Calculated properties

1. AgO5Te2 (space group C2/c): r2SCAN+D3(BJ) d_max from O to its first coordination shell 2.160 Å
2. Ga3Se2 (space group R-3m): GGA-PBEsol electronic DOS in a window of about ±0.2 eV centered on the Fermi energy 0.275 states/eV per atom
3. CaF6Mn (space group R-3): revPBE0 (remark: doubtful: it relaxed to a cell whose proportions differ from the given one's by over 8%) net magnetic moment μ 0.38 μ_B/atom
4. C5NbZr5 (space group C2/m), uniaxial strain ∥ [001]: +0.75%: r²SCAN electronic DOS in a window of about ±0.4 eV centered on the Fermi energy 0.314 states/eV per atom, E(ε) − E(0) 0.843 meV atom⁻¹, uniaxial stress (tension positive) 2.630 GPa